{"compound": "hydroxylated alpha-Al2O3 (0001) carrying 15.3 × 10¹⁴ bridging OH/cm²", "system": "band of the bend of OH bonded to two Al (the 4th highest in wavenumber of 4 such; one mode per cell) at the reacting site before the step Ru(chd)(CO)3 → Ru(chd)(CO)2* + CO (chd = 1,3-cyclohexadiene), 1.4 nm² cell", "method": "rev-vdW-DF2", "remark": "not checked against measurements; less sure, as it couples to atoms that were held", "out-of-plane IR intensity per cell [km/mol]": 5.1}
{"compound": "rhombohedral LAO", "space_group": "R-3c", "system": "pair made of aluminum-site hafnium and oxygen-site nitrogen, in its lowest form at each charge", "method": "HSE06", "remark": "rough, as the host's stress is far from linear; not checked against measurements", "relaxation volume ΔV_rel of the +2 charge state, Fermi energy at the valence band edge [Å^3]": 19.2, "relaxation volume ΔV_rel of the +2 charge state, Fermi energy at the conduction band edge [Å^3]": 16.3, "dE_f/dε_∥ ((001) biaxial strain, tension positive, charge state +2, E_F = E_VBM) [meV/%]": -452, "dE_f/dε for uniaxial stress ∥ [100] (ε > 0 in tension, q = +2, E_F = E_VBM, min. over orientations) [meV/%]": -168, "maximum strain derivative of the defect formation energy over orientations, uniaxial tension along [100], charge state +2, Fermi level at the VBM [meV/%]": -41}
{"compound": "thermal ALD of NiSi on Ni/Si-terminated NiSi(010) (axes b < a < c) from Ni(acac)2, then SiHCl3, then H2", "system": "doses: 10 Pa for 2 s then 100 Pa for 10 s then 100 Pa for 10 s, with 5 s purges, acac: acetylacetonate", "method": "a mean-field microkinetic model on optB88-vdW//rev-vdW-DF2 (worse than guessing on published processes)", "remark": "this model missed its lab check; the precursor already loosens a ligand as it lands; the model has no sink for the precursor's carbon, so any that stays limits growth; some by-products' volatility is assumed; saturation is unsure, as dense layers rebuild the surface; no growth of NiSi, with solid SiO2 favoured; that may be false, as this functional puts deposition too far uphill", "net Ni GPC at 100 °C [atoms/nm²]": 0.013, "net Si GPC at 100 °C [atoms/nm²]": 0.00, "net Ni GPC at 200 °C [atoms/nm²]": 0.00, "net Si GPC at 200 °C [atoms/nm²]": 0.00, "net Ni GPC at 300 °C [atoms/nm²]": 0.00, "net Si GPC at 300 °C [atoms/nm²]": 0.00}
{"compound": "tantalum metal (Ta)", "space_group": "P42/mnm", "system": "one helium atom captured by a single vacancy, the lowest of the inequivalent Ta sites, He next to 2 Ta", "method": "r²SCAN", "He vibrational energy ħω (lowest of three modes, frozen host lattice) [meV]": 31, "intermediate ħω of the three localized He modes in a rigid host lattice [meV]": 37, "highest He vibrational frequency ħω in the rigid-lattice approximation [meV]": 62}
{"compound": "gaseous LaCl2(OSiMe3)", "system": "name: dichloro(trimethylsiloxo)lanthanum", "method": "binary-encounter-Bethe (BEB) theory on Hartree-Fock orbitals with an ωB97M-V threshold", "remark": "not checked against measurements", "total EI cross section (100 eV) [Å²]": 23.5, "total EI cross section (200 eV) [Å²]": 18.4, "total EI cross section (500 eV) [Å²]": 10.7, "total EI cross section (1000 eV) [Å²]": 6.44}
{"compound": "gaseous TiF4(C2H4)", "system": "name: (ethylene)tetrafluorotitanium", "method": "G0W0@ωB97X-D3(BJ)//ωB97X-D3(BJ)", "remark": "not checked against measurements", "ionisation energy of occupied level 7, counted from the highest, degenerate levels grouped [eV]": 16.2, "ionisation energy of occupied level 8, counted from the highest, degenerate levels grouped [eV]": 16.3, "ionisation energy of occupied level 9, counted from the highest, degenerate levels grouped [eV]": 16.6, "ionisation energy of occupied level 10, counted from the highest, degenerate levels grouped [eV]": 17.2, "ionisation energy of occupied level 11, counted from the highest, degenerate levels grouped [eV]": 20.4, "ionisation energy of occupied level 12, counted from the highest, degenerate levels grouped [eV]": 25.5}
{"compound": "H-terminated Si(001)-(2×1) under +1.5% in-plane strain", "system": "reaction H* + H* → H2(g) (recombinative desorption; both atoms leave one Si atom) with both atoms from the first of two neighbouring top atoms that aren't dimerised (SiH-H and SiH-H), 2.44 nm² cell", "method": "ωB97M-V//r²SCAN+rVV10", "remark": "r2SCAN+rVV10 missed its lab check on barriers", "E_a, largest rise from a local minimum to a saddle point [eV]": 2.05, "reverse barrier (largest rise from a minimum to a saddle) [eV]": 0.01}
{"compound": "tetragonal STO", "system": "titanium vacancy, net spin 1 μB at charge -1 and 0 μB at charge -2, in a metastable form at charge -2", "method": "HSE06", "remark": "one charge is never the lowest (negative U); depends on the cell's size; may include a distortion of the host itself; from an extrapolated curve; such barriers missed their lab check, and real ones can be far lower", "ΔE_b for hole capture, q = -2 (classical, from potential energy curves along the configuration coordinate) [eV]": 0.03}